DFT results

Within DFT (r2SCAN), monoclinic IrS2 (#12) is found to have a (ρλ)_max (worst transport axis) of 59.6 ×10⁻¹⁶ Ω m².
Within DFT (r2SCAN), tetragonal YHfRu2 (#123) is found to have a (ρλ)_max (worst transport axis) of 12.3 ×10⁻¹⁶ Ω m².
orthorhombic Ti2IrCu (#63) was studied in DFT (r2SCAN), where its (ρλ)_max (worst transport axis) equals 19.8 ×10⁻¹⁶ Ω m².
Within DFT (r2SCAN), SrAu9Bi2 (R-3m) is found to have a (ρλ)_max (worst transport axis) of 21.6 ×10⁻¹⁶ Ω m².